Crystal	Symmetry	Theory	Result
Mg8PdGa2	C2/m, no. 12	DFT (r2SCAN)	resistivity × MFP, worst axis 20.0 ×10⁻¹⁶ Ω m²
Ru2ZrGa	P4/mmm	DFT (r2SCAN)	resistivity × MFP, worst axis 13.1 ×10⁻¹⁶ Ω m²
CaZnIn5	P4/mmm, no. 123	DFT (r2SCAN)	resistivity × MFP, worst axis 13.0 ×10⁻¹⁶ Ω m²
Ba6Ag5Sn	Immm, no. 71	DFT (r2SCAN)	resistivity × MFP, worst axis 32.9 ×10⁻¹⁶ Ω m²
VW4Si10	I4/mmm, no. 139	DFT (r2SCAN)	resistivity × MFP, worst axis 67.7 ×10⁻¹⁶ Ω m²
YPtIn6	P4/mmm, no. 123	DFT (r2SCAN)	resistivity × MFP, worst axis 32.1 ×10⁻¹⁶ Ω m²
HfCoIn	P-62m, no. 189	DFT (r2SCAN)	resistivity × MFP, worst axis 32.1 ×10⁻¹⁶ Ω m²; degree of spin polarization of the current 20 %
Ca2CuZn4Ga3	P-4m2, no. 115	DFT (r2SCAN)	resistivity × MFP, worst axis 16.2 ×10⁻¹⁶ Ω m²
Ba4SnSbO	Cmcm	r²SCAN+rVV10	resistivity × MFP, worst axis 172 ×10⁻¹⁶ Ω m²; degree of spin polarization of the current -38 %
V8Al4CN3	P-3m1, no. 164	DFT (r2SCAN)	resistivity × MFP, worst axis 102 ×10⁻¹⁶ Ω m²
Ca2Ag2Ga3	C2/m, no. 12	DFT (r2SCAN)	resistivity × MFP, worst axis 18.7 ×10⁻¹⁶ Ω m²
Hf2RhPt5	Pbam, no. 55	DFT (r2SCAN)	resistivity × MFP, worst axis 22.3 ×10⁻¹⁶ Ω m²